r2SCAN meta-GGA run on tetragonal LaCrAsO (#129) finished: real part of the dielectric constant at a wavelength of 633 nm = 7.4, imaginary relative permittivity (2nk) at 633 nm = 4.9
r2SCAN meta-GGA run on orthorhombic Cu4AuZn3 (#51) finished: real part of the dielectric constant at a wavelength of 633 nm = -19, imaginary relative permittivity (2nk) at 633 nm = 7.2
r2SCAN+rVV10 run on tetragonal Ba2La4Sb3O2 (#139) finished: real part of the dielectric constant at a wavelength of 633 nm = 5.5, imaginary relative permittivity (2nk) at 633 nm = 4.5
r2SCAN meta-GGA run on tetragonal ZrNiAg (#129) finished: real part of the dielectric constant at a wavelength of 633 nm = 11, imaginary relative permittivity (2nk) at 633 nm = 22
r2SCAN meta-GGA run on trigonal Sc3TiC2Se2 (#156) finished: real part of the dielectric constant at a wavelength of 633 nm = 13, imaginary relative permittivity (2nk) at 633 nm = 12
r2SCAN+rVV10 run on monoclinic Sb2AsSe (#8) finished: real part of the dielectric constant at a wavelength of 633 nm = -6.7, imaginary relative permittivity (2nk) at 633 nm = 30
r2SCAN meta-GGA run on PbPdO2 (Imma) finished: real part of the dielectric constant at a wavelength of 633 nm = 12, imaginary relative permittivity (2nk) at 633 nm = 3.7
r2SCAN meta-GGA run on orthorhombic Nb2Ga3 (#43) finished: real part of the dielectric constant at a wavelength of 633 nm = 5.4, imaginary relative permittivity (2nk) at 633 nm = 19
r2SCAN meta-GGA run on tetragonal Ba5Ag4In (#123) finished: real part of the dielectric constant at a wavelength of 633 nm = 1.2, imaginary relative permittivity (2nk) at 633 nm = 6.1
r2SCAN meta-GGA run on hexagonal Nb5Si4 (#193) finished: real part of the dielectric constant at a wavelength of 633 nm = -1.7, imaginary relative permittivity (2nk) at 633 nm = 20
r2SCAN+rVV10 run on orthorhombic Y4SbTe3 (#65) finished: real part of the dielectric constant at a wavelength of 633 nm = 2.2, imaginary relative permittivity (2nk) at 633 nm = 2.7
r2SCAN meta-GGA run on cubic ZrPdAgAl (#216) finished: real part of the dielectric constant at a wavelength of 633 nm = 1.1, imaginary relative permittivity (2nk) at 633 nm = 13
r2SCAN meta-GGA run on tetragonal Ta8W (#139) finished: real part of the dielectric constant at a wavelength of 633 nm = -2.2, imaginary relative permittivity (2nk) at 633 nm = 9.8
r2SCAN meta-GGA run on Ba2AgBiO6 (Fm-3m) finished: real part of the dielectric constant at a wavelength of 633 nm = -0.56, imaginary relative permittivity (2nk) at 633 nm = 6.5
r2SCAN meta-GGA run on Zr6PdGe2 (P-62m) finished: real part of the dielectric constant at a wavelength of 633 nm = -0.52, imaginary relative permittivity (2nk) at 633 nm = 21
r2SCAN meta-GGA run on rhombohedral La2PdPt6B (#166) finished: real part of the dielectric constant at a wavelength of 633 nm = -0.18, imaginary relative permittivity (2nk) at 633 nm = 20
r2SCAN meta-GGA run on hexagonal LaZn5 (#191) finished: real part of the dielectric constant at a wavelength of 633 nm = -0.93, imaginary relative permittivity (2nk) at 633 nm = 28
r2SCAN meta-GGA run on tetragonal NiAl5 (#123) finished: real part of the dielectric constant at a wavelength of 633 nm = -34, imaginary relative permittivity (2nk) at 633 nm = 42
r2SCAN meta-GGA run on tetragonal Sr2PdGa10 (#139) finished: real part of the dielectric constant at a wavelength of 633 nm = -1.0, imaginary relative permittivity (2nk) at 633 nm = 23
r2SCAN meta-GGA run on orthorhombic ordered Sn0.5Ge0.5P (#46) finished: real part of the dielectric constant at a wavelength of 633 nm = 7.3, imaginary relative permittivity (2nk) at 633 nm = 16
r2SCAN meta-GGA run on ZrRhPdZn (F-43m) finished: real part of the dielectric constant at a wavelength of 633 nm = 2.1, imaginary relative permittivity (2nk) at 633 nm = 10
r2SCAN meta-GGA run on tetragonal ordered TaW0.2Mo0.8 (#123) finished: real part of the dielectric constant at a wavelength of 633 nm = -2.9, imaginary relative permittivity (2nk) at 633 nm = 16
r2SCAN meta-GGA run on tetragonal TiNb2Al2 (#127) finished: real part of the dielectric constant at a wavelength of 633 nm = 5.8, imaginary relative permittivity (2nk) at 633 nm = 17
r2SCAN meta-GGA run on V4AuGeN2 (P-6m2) finished: real part of the dielectric constant at a wavelength of 633 nm = -3.8, imaginary relative permittivity (2nk) at 633 nm = 25